First-principles data

## orthorhombic Pca2₁ ZrO₂, (001) film at -3% biaxial strain
r²SCAN results
remark: not checked against measurements
computed electronic band gap: 4.30 eV

## wurtzite CoO(0001) with 5.7 bridging OH per nm² (a model of cobalt's native oxide), reaction Ru(tmm)(CO)3 → C7H5O3Ru* + H* (by C-H scission, and then H2O leaves to the gas; Ru(tmm)(CO)3 = tricarbonyl(trimethylenemethane)ruthenium) at a full inhibitor layer of acetic acid (bound by AcOH + OH* → C2H3O2* + H2O; 5.7 per nm²), less one molecule per cell,, 1.40 nm² cell, gas at 10 Pa
transition-state theory on r2SCAN+rVV10 results
remark: not checked against measurements; from a constrained structure, not a true saddle; the highest top is that of the by-product's leaving; the true top may be higher; with estimated vibrations
log10(A / s⁻¹) for the reaction from the adsorbed state at 250 °C: 12.9
log10 of the first-order rate constant for reaction of the adsorbed species, in s⁻¹, at 250 °C: -5.7

## Ag at the (10-11)[1-210] symmetric tilt grain boundary in hcp Ru, 1.52 solute atoms per nm²
RPBE results
remark: the same calculation in r2SCAN missed its lab check
E_seg at the most stable site (reference: most stable site in bulk Ru, negative = bound): -0.31 eV

## the gas-phase dissociation WHCl2 → WCl2 + H
ωB97M-V//ωB97X-D3(BJ) results
remark: not checked against measurements; a ground state's spin is unsure
bond strength (BDE, 0 K): 3.00 eV

## single Mo adatom on Co(0001) with 0.25 ML Cr substituted into the top layer
r2SCAN+rVV10 results
remark: this method missed its lab check on metal adatoms; the added element's arrangement is assumed
adatom adsorption energy, E_ads = E(slab+atom) − E(slab) − E(atom): -3.753 eV

## gas-phase dissociation Ta(NtBu)(NEtMe)3⁻ → Ta(NtBu)(NEtMe)2⁻ + NEtMe
ωB97M-V//ωB97X-D3(BJ) results
remark: not checked against measurements; the ion is at best metastable
dissociation energy D_0: 3.15 eV

## ring C–H scission of adsorbed ethylcyclopentadiene to adsorbed EtCp and H on the (110) face of Mo, EtCpH: 1-ethylcyclopentadiene
rev-vdW-DF2 results
remark: not checked against measurements
reaction energy E_rxn, non-interacting separate adsorbates: -0.69 eV

## surface reaction Al(iPr-amd)(CH₃)(ads) → Al(CH₃)(ads) + iPr-amd(ads) on NiAl(110) (Al/Ni termination), iPr-amd: N,N'-diisopropylacetamidinate
rev-vdW-DF2 results
remark: this method missed its lab check; DFT didn't follow the whole path
transition-state energy relative to the adsorbed reactant: 0.83 eV

## layered hexagonal (held flat) AlN with Mg on 4.17% of the cation sites and Zr on 4.17% of the cation sites, stress-free, one quasi-random Al44Mg2Zr2N48 cell
r2SCAN+rVV10 results
volume per cation site: 19.95 Å3
lattice parameter ratio c/a: 1.258

## H₂O on β-Si₃N₄(0001) (6.0 Si-H/nm², 6.0 NH/nm²), coverage 0.67 per nm², intact
r2SCAN+rVV10 results
remark: not checked against measurements
adsorption energy E_ads (negative = exothermic): -0.40 eV

## ZrCl₄ on clean α-Al₂O₃(0001), coverage 0.73 per nm², intact
ωB97M-V//r2SCAN+rVV10 results
remark: not checked against measurements
adsorption energy E_ads (negative = exothermic): -4.51 eV

## Al₀.₆₇Sc₀.₃₃N, layered hexagonal, buckling suppressed by constraint, Ti dopant on 6.25% and compensating V_cation on 2.08% of cation sites, stress-free, one quasi-random Al28Sc16Ti3N48 cell
LDA results
remark: not checked against measurements
a lattice parameter: 3.423 Å
c-axis lattice constant: 4.234 Å

## lanthanum monobismuthide (LaBi) (space group No. 225)
PBEsol + Boltzmann transport with electron-phonon scattering results
remark: the same calculation in r2SCAN missed its lab check; without dispersion, so weakly bound layers or chains may lie too far apart
phonon contribution to the electrical resistivity at 295 K: 42.5 μΩ cm
electron mean free path λ at 295 K, from the ρλ product and the phonon-limited resistivity: 22.5 nm

## low-density amorphous InGaZnO₄ (5.24 g/cm³), O atom (bonded to 1 In, 1 Ga and 1 Zn; 3.48 Å from the defect) at interstitial H (charge -1; as a hydroxyl; nearest metals Ga at 2.5 Å, Ga at 2.7 Å, In at 2.7 Å, Ga at 3.3 Å and Zn at 3.3 Å)
r²SCAN results
remark: such values missed their lab check; a learned potential made the glass; metals trap two of the electrons, and in HSE06 such forms are almost never as stable as charge +1; includes a lasting rearrangement of the glass
¹⁷O quadrupole coupling constant (C_Q): 5.36 MHz
η (EFG): 0.62

## CuAl2 (space group I4/mcm), Cu-Al divacancy
RPBE + transition-state theory with r2SCAN vibrations results
remark: the same calculation in r2SCAN missed its lab check on diffusion in compounds; a lower path may exist
log10 of the defect diffusivity in the basal plane in cm²/s at 300 °C: -8.4

## amorphous In-Ga-Zn oxide (In:Ga:Zn = 5:1:6), O atom (bonded to 1 In and 3 Zn; 3.25 Å from the defect) at an O vacancy holding two H (charge 0; as two H on metals; the missing O was bonded to 2 In and 1 Ga; nearest metals Ga at 1.8 Å, In at 2.1 Å, Zn at 3.0 Å, In at 3.2 Å and Zn at 3.4 Å)
r²SCAN results
remark: not checked against measurements; a learned potential made the glass; includes a lasting rearrangement of the glass; with the core hole its sign may differ
initial-state ΔBE(O 1s) vs. the O mean in the defect-free film: 0.16 eV
initial-state oxygen 1s core-electron binding energy minus that of the same atom without the defect: 0.00 eV

## an O vacancy near the interface of amorphous Al2O3 on amorphous SiO2, 6.1 Å into the amorphous SiO2 from interface 1, total charge 0, reaction: among the atoms of Si-Si + H2, a step that breaks H-H and forms Si-H and Si-H
RPBE results
remark: one path at one site in one model; may include a change elsewhere in the stack; not checked against measurements
E_FS − E_IS: -2.54 eV

## Ca-doped polar orthorhombic ZrO₂ (Pca2₁) with Ca on 9.38% of cation sites and charge-compensating vacancies on 4.69% of O sites, stress-free, one quasi-random Zr29Ca3O61 cell, single domain, axis 1 the long one and 3 along the polarization as counted from fluorite
r2SCAN+rVV10 results
remark: the polar phase is strongly distorted
elastic constant C33 without internal-strain relaxation: 414 GPa

## α-cristobalite SiO₂(101) surface with 4.9 single silanol groups per nm², surface O atom (bonded to Si, and to Hf of the adsorbate; 0.3 Å below the adsorbate-free surface's top heavy atom) beside the adsorbed product of the step O-Hf(NEtMe)3* + H2Se → O-Hf(NEtMe)2(SeH)* + HNEtMe (earlier: Hf(NEtMe)4 binds at O-H and loses NEtMe as HNEtMe), coverage 0.61 per nm²
HSE06 ΔSCF on r2SCAN+rVV10 geometries results
remark: its lab check passed, but had no case like this; the product may have lower forms
binding energy E_b of the oxygen 1s level with respect to the vacuum level of the surface without adsorbates (calibrated to one measured line): 536.35 eV
O 1s BE shift from the substrate signal: -1.60 eV

## the reaction Ta((CH3)3CN)(N(CH3)2)* → Ta((CH3)3CN)* + N(CH3)2* on N-terminated ε-TaN(10-11)
harmonic transition-state theory on optB88-vdW//rev-vdW-DF2 results
remark: the same calculation in rev-vdW-DF2 missed its lab check on barriers; only an estimate, as no saddle converged
log10(k_f/s⁻¹) at 200 °C: 6.2
log10(k_f/s⁻¹) at 300 °C: 7.4
log10(k_f/s⁻¹) at 400 °C: 8.3
log10 of the reverse reaction rate per site in s⁻¹ at unit coverages and 300 °C: 10.6

## amorphous In-Ga-Zn-O (In:Ga:Zn = 1:3:2), O atom (bonded to 2 Ga and 1 Zn; 2.72 Å from the defect) at interstitial H (charge +1; as a hydroxyl; nearest metals Zn at 2.5 Å, In at 2.7 Å, Zn at 2.8 Å, Ga at 3.0 Å and Zn at 3.0 Å)
r²SCAN results
remark: such values missed their lab check; a learned potential made the glass
¹⁷O quadrupole coupling constant (C_Q): 5.36 MHz
η (EFG): 0.72

## gas-phase reaction Te(iPr)2 → Te(iPr) + iPr
CCSD(T)//PBE0-D3(BJ) results
BDE at 298 K: 214.3 kJ mol⁻¹

## H-passivated Si(100)-2×1 with each dimer atom bonded to one H, Si2Cl6 adsorbed, 1.18 nm² cell
r2SCAN+rVV10 results
change in the surface-normal dipole moment per cell on adsorption, positive if its positive end is on the vacuum side: -0.03 e Å
zero-point vibrational energy correction to E_ads: 0.01 eV
entropy change on adsorption (harmonic approximation, 250 °C, 1 bar): -177 J/(mol K)

## gaseous Ru(PhEt)(cod)⁻, doublet, anion of: (1,5-cyclooctadiene)(ethylbenzene)ruthenium
ωB97X-D3(BJ) results
remark: the ion is at best metastable
zero-point energy: 9.225 eV

## *CHCHCHCCHCHC + *O → *CCHCHCCHCHC + *OH on Rh(211)
rev-vdW-DF2 results
remark: not checked against measurements
reaction energy E_rxn, non-interacting separate adsorbates: -0.66 eV

## the gas-phase dissociation CClBr⁺ → CBr + Cl⁺
ωB97M-V//ωB97X-D3(BJ) results
remark: not checked against measurements
dissociation energy D_0: 7.44 eV

## F_O in amorphous In-Ga-Zn-O (In:Ga:Zn = 1:3:6), charge +1, as a fluoride ion, with F bonded to In at 2.19 Å, In at 2.42 Å, In at 2.53 Å
r²SCAN results
remark: a learned potential made the glass
harmonic frequency of the defect's highest localized mode with the host clamped: 315 cm-1
Bader charge q_Bader of that F: -0.81 e

## am-Ga₂O₃, O atom (neighbours Ga at 1.78 Å (which has 4 O), Ga at 1.78 Å (4 O); 3.63 Å from the defect) at an O vacancy (charge 0; the missing O was bonded to 3 Ga; nearest metals Ga at 1.3 Å, Ga at 1.7 Å, Ga at 2.4 Å, Ga at 3.3 Å and Ga at 3.7 Å)
LAK with a full core hole on r2SCAN geometries results
remark: such values missed their lab check; a learned potential made the glass
defect-induced shift of the same atom's O K-edge onset: -1.17 eV
O K-edge XANES centroid shift (same atom, with defect minus without): -0.15 eV

## CH₃O adsorbed on Hf/N-terminated HfN(100), 1.03 nm² cell
rev-vdW-DF2 results
remark: the program warned about an electronic state
Φ(θ = 1.0 nm⁻²): 2.96 eV
average Bader charge per adsorbate at a coverage of 1.0 nm⁻²: -0.68 e
Φ(θ = 7.8 nm⁻²): 3.17 eV
average Bader charge per adsorbate at a coverage of 7.8 nm⁻²: -0.60 e
Φ(θ = 8.8 nm⁻²): 3.19 eV
average Bader charge per adsorbate at a coverage of 8.8 nm⁻²: -0.59 e

## [In(H₂O)₆]³⁺(aq) + C₅H₁₀NO₂S⁻(aq) ⇌ [In(C₅H₁₀NO₂S)(H₂O)₄]²⁺(aq) + 2 H₂O, ligand, in any protonation state: L-methioninate
LC-ωPBE-D3(BJ)/SMD//B3LYP-D4 with no outer waters results
remark: the same calculation in ωB97M-V/SMD missed its lab check; the method's mean absolute error on like measurements is 8.8 log units
lg K for complex formation at 25 °C: 19.7

## N + W system (two neutral atoms in free space), lowest electronic state found
scalar-relativistic r2SCAN results
relative energy E_rel of the second-lowest vs. the lowest electronic configuration found at 1.5 Å: 0.72 eV

## hydrogen-passivated Ge(100)-2×1 surface with one hydrogen atom on each dimer atom, etch step (*Ge)2(*GeH)GeH + H2O(g) + H2O(g) → (*Ge)(*GeH)GeH(OH) + *GeH + H2O(g) (H2O breaking the Ge-Ge back bond, with a second H2O as the proton's relay), 1.28 nm² cell
r2SCAN+rVV10 results
Ge-O distance at the transition state (a bond that the reaction forms): 1.88 Å
O-H distance at the transition state (a bond that the reaction forms): 1.06 Å
Ge-H distance at the transition state (a bond that the reaction forms): 1.85 Å
O-H distance at the transition state (a bond that the reaction breaks, shorter of two): 1.21 Å
O-H distance at the transition state (a bond that the reaction breaks, longer of two): 1.42 Å
TS bond distance of the Ge–Ge bond cleaved in the reaction: 3.55 Å